## an O vacancy near the interface of SiO2 on the polar faces of 4H-SiC (model 3), 0.8 Å into the amorphous SiO2 from interface 1, the Si face, (0001), of 4H-SiC against SiO2, at a site bonded to 2 Si
HSE06 results
remark: one site in one model; one charge is only metastable; this method missed its lab check; includes rebonding
vertical (+1 → 0) level relative to the valence band maximum of 4H-SiC: 2.63 eV
lattice relaxation energy following the vertical +1 → 0 transition: 3.72 eV
offset ΔQ of the potential energy minima in the configuration coordinate diagram, +1/0: 10.1 amu^½ Å

## near-interfacial O_i defect in the Al2O3-on-4H-SiC(0001) structure, Al2O3/4H-SiC(000-1) C-face interface 2, 5.2 Å into the amorphous Al2O3, neighbours 2 Al at q = 0 and 3 Al at q = -2
HSE06 results
remark: one site in one model; one charge is only metastable; its depth differs with its charge; this method missed its lab check; includes rebonding
vertical (-1 → -2) level relative to the valence band maximum of 4H-SiC: 2.35 eV
lattice relaxation energy following the vertical -1 → -2 transition: 2.78 eV
offset ΔQ of the potential energy minima in the configuration coordinate diagram, -1/-2: 16.5 amu^½ Å